Simulation summary

monoclinic PdPtGeSi (#4), 2 + 2 superlattice | PBE | average bond length from Pd to its 6 closest atoms: 2.570 Å | average bond length from Pt to its 6 closest atoms: 2.573 Å